[G0W0@r²SCAN] tetragonal Li1 Lu1 Mg18 S4 Se16 (P4/m): computed G0W0 band gap used for the scissor correction of the spectrum = 3.61 eV, computed electronic energy gap E_g in the G0W0 approximation = 3.61 eV
[G0W0@r²SCAN] BaWS4 (I41/a), gap: G0W0, wavelength: 589, thickness: 500: computed G0W0 band gap used for the scissor correction of the spectrum = 2.81 eV
[G0W0@r²SCAN] triclinic Mg2 O8 Ti3 (P-1), gap: G0W0, wavelength: 589, thickness: 500: computed G0W0 band gap used for the scissor correction of the spectrum = 5.50 eV
[G0W0@r²SCAN] cubic O8 Si1 Sn6 (F-43m): computed G0W0 band gap used for the scissor correction of the spectrum = 2.87 eV, computed electronic energy gap E_g in the G0W0 approximation = 2.87 eV
[G0W0@r²SCAN] Hf8O15 (P1): computed G0W0 band gap used for the scissor correction of the spectrum = 2.93 eV, computed electronic energy gap E_g in the G0W0 approximation = 2.93 eV